W(110) with half a monolayer of O adsorbed at three-fold hollows in a (2×1) pattern, Cl atom (bonded to 3 W of the surface) of the adsorbed product of the step TiCl4 → TiCl3* + Cl*, surface coverage 0.88 nm⁻² by PBEsol ΔSCF on r2SCAN+rVV10 geometries (remark: not checked against measurements; the product may have lower forms) => Cl 2p3/2 binding energy shift relative to Cl bonded to Ti in gas-phase TiCl4 (work function of the adsorbate-free surface added) -1.73 eV
am-HfO2 with a surface OH concentration of 6.7 per nm², Cl atom (in Cl2Hf; bonded to Hf, and to Hf of the surface) of the adsorbed product of the step O-H* + O-HfCl3* → (O)2HfCl2* + HCl (earlier: HfCl4 binds at O-H and loses Cl as HCl), surface coverage 0.84 nm⁻² by PBEsol ΔSCF on r2SCAN+rVV10 geometries (remark: not checked against measurements; one small patch, and a learned potential made the glass; the product may have lower forms) => Cl 2p3/2 BE shift (reference: Cl attached to Hf in HfCl4 vapor) -2.98 eV